Computed values

At the ωB97M-V//PBE0-D3(BJ) level, the gas-phase reaction [Cu(OMe)]2 → 2 Cu(OMe) (remark: not checked against measurements; unsure, as CCSD(T) disagrees) shows an enthalpy of dissociation at 298 K of 190.6 kJ/mol, a Gibbs free energy of reaction at 298 K and 1 bar of 144 kJ/mol, a Gibbs free energy of reaction at 500 K and 1 bar of 111 kJ/mol and a Gibbs free energy of reaction at 700 K and 1 bar of 78 kJ/mol.

At the r2SCAN-D4//PBE0-D3(BJ) level, the gas-phase reaction [InMe2Et]2 → 2 InMe2Et shows an enthalpy of dissociation at 298 K of 45.4 kJ/mol.

According to r2SCAN-D4//PBE0-D3(BJ), the gas-phase reaction [InMeCl2]2 → 2 InMeCl2 has an enthalpy of dissociation at 298 K of 132.8 kJ/mol.

According to CCSD(T)//PBE0-D3(BJ), the gas-phase reaction [GaEt3]2 → 2 GaEt3 (remark: the dimer is a loose pair) has an enthalpy of dissociation at 298 K of 29.0 kJ/mol.

At the PBE0-D3(BJ) level, the gas-phase reaction [V(SMe)4]2 → 2 V(SMe)4 (remark: not checked against measurements; a ground state's spin is unsure) shows an enthalpy of dissociation at 298 K of 126.2 kJ/mol and a molar reaction entropy Δ_rS_m at 298 K and 1 bar of 233 J/(mol K).

According to ωB97M(2)//PBE0-D3(BJ), the gas-phase reaction [BFCl2]2 → 2 BFCl2 (remark: not checked against measurements; the dimer is a loose pair) has an enthalpy of dissociation at 298 K of 5.6 kJ/mol.

At the r2SCAN-D4//PBE0-D3(BJ) level, the gas-phase reaction [Ir(CO)4]2 → 2 Ir(CO)4 (remark: not checked against measurements; the dimer is a loose pair) shows an enthalpy of dissociation at 298 K of 171.0 kJ/mol.

According to r2SCAN-D4//PBE0-D3(BJ), the gas-phase reaction [Lu(NEt2)3]2 → 2 Lu(NEt2)3 (remark: not checked against measurements) has an enthalpy of dissociation at 298 K of 228.3 kJ/mol.